Simulation summary

[transition-state theory on HSE06-D3(BJ)//r2SCAN+rVV10] OH-functionalized amorphous SiO2 (4.1 groups/nm²), reaction (O)2BCl* + H2O → (O)2B(OH)* + HCl (co-reactant's ligand exchange; following O-H* + BCl3 → O-BCl2* + HCl and then O-H* + O-BCl2* → (O)2BCl* + HCl; the grafted B is bonded to two O of the surface), 1.45 nm² cell (remark: r2SCAN+rVV10 missed its lab check on barriers; one patch of a glass that a learned potential made): decadic logarithm of the unimolecular rate constant (s⁻¹) for reaction of the adsorbed complex at 300 °C = 9.0, decadic logarithm of the unimolecular rate constant (s⁻¹) for reaction of the adsorbed complex at 400 °C = 9.5
[r²SCAN] HfZrO4 (hafnium zirconium oxide) (space group Pc), Y–N complex (Y_Zr–N_O), polar orthorhombic phase, Hf and Zr in alternate (001) planes, charge +2, at a 3-fold site of O, C1 symmetry, local vibrational mode: the only one (remark: the structure may be metastable in r2SCAN): fractional contribution of the defect's nitrogen atom to the kinetic energy of the mode = 0.66, modal KE fraction (O neighbour, 1.46 Å from defect N) = 0.19, modal KE fraction (O neighbour, 1.48 Å from defect N) = 0.13
[PBEsol on HSE06 geometries] zincblende GaAs (space group F-43m), H–As complex (H_i–As_Ga), charge 0, spin 1/2, about C3v symmetry, nucleus: Ga with 4 As at 2.45 Å, 6.08 Å from the atom with the most spin, mean of 3 alike (remark: this charge is never the stable one; rough, as it's sensitive to the k-mesh; the isotropic part lacks core polarization): ⁶⁹Ga isotropic hyperfine coupling = 13.3 MHz, anisotropic part (A∥ − a_iso)/2 of the ⁶⁹Ga hyperfine interaction = 1.39 MHz
[r2SCAN on HSE06 geometries] rutile SnO2, vacancy–Ga complex (V_O–Ga_Sn), charge +2, spin 1/2, about Cs symmetry, nucleus: O with 1 Ga at 2.19 Å and 2 Sn at 2.20 to 2.21 Å, with the most spin (remark: in a test radical the isotropic part was over 25% off the all-electron value): ¹⁷O Fermi contact term = -92.0 MHz, uniaxial hyperfine constant b of the oxygen-17 nucleus (A∥ = a + 2b) = -113 MHz